r2SCAN gives CoB (space group Cmcm) (no spin) a heat of formation of -0.3 eV per atom.
r2SCAN predicts that Mn5Fe5Si6 (space group Amm2) (no spin) has a heat of formation of 0.0 eV per atom.
HSEsol predicts that Pb15MgTe16 (space group Im-3m) has a heat of formation of -0.5 eV per atom.
r2SCAN gives Ru8AgSr7F48 (space group P-1) a heat of formation of -2.7 eV per atom.
HSE06 gives Zr3Ba8Sb4O24 (space group I4/mmm) a heat of formation of -2.7 eV per atom.
r2SCAN+rVV10 gives Sr3Te4 (space group C2/m) a heat of formation of -1.6 eV per atom.
r2SCAN predicts that calcium-ferrite-type CaGa2O4 (space group Pnma) has a heat of formation of -2.5 eV per atom.
r2SCAN gives WGa16Bi7S32 (space group I4) a heat of formation of -0.7 eV per atom.